wurtzite Zn0.67Mg0.33O with Se on 4.17% of the anion sites, stress-free, one quasi-random Zn32Mg16O46Se2 cell, single domain
functional: DFT-HSE06
remark: not checked against measurements
piezoelectric constant e33: 1.34 C/m²
piezoelectric constant e31: -0.56 C/m²
piezoelectric constant e15: -0.41 C/m²
piezoelectric constant e31,f of a clamped film: -1.23 C/m²

wurtzite GaN with Ca on 16.7% of the cation sites and Zr on 16.7% of the cation sites, (0001) film at +2% biaxial strain, one quasi-random Ga32Ca8Zr8N48 cell, single domain
functional: DFT-r2SCAN
remark: not checked against measurements
piezoelectric constant e33: 1.83 C/m²
piezoelectric constant e31: -0.35 C/m²
piezoelectric constant e15: -0.15 C/m²
piezoelectric constant e31,f of a clamped film: -1.32 C/m²

polar orthorhombic (Pca21) Hf0.5Zr0.5O2 with Mg on 3.12% of the cation sites and Ta on 6.25% of the cation sites, stress-free, one quasi-random Zr15Hf14Ta2MgO64 cell, single domain, axis 1 the long one and 3 along the polarization as counted from fluorite
functional: DFT-PBEsol
remark: not checked against measurements
piezoelectric constant e33: -1.44 C/m²
piezoelectric constant e31: -1.68 C/m²
piezoelectric constant e32: -1.59 C/m²
piezoelectric constant e15: -0.25 C/m²
piezoelectric constant e24: 0.74 C/m²

polar orthorhombic (Pca21) ZrO2 with La on 12.5% of the cation sites and W on 6.25% of the cation sites, stress-free, one quasi-random Zr26La4W2O64 cell, single domain, axis 1 the long one and 3 along the polarization as counted from fluorite
functional: r2SCAN+rVV10
remark: not checked against measurements
piezoelectric constant e33: -2.06 C/m²
piezoelectric constant e31: -2.11 C/m²
piezoelectric constant e32: -1.52 C/m²
piezoelectric constant e15: -0.22 C/m²
piezoelectric constant e24: 0.69 C/m²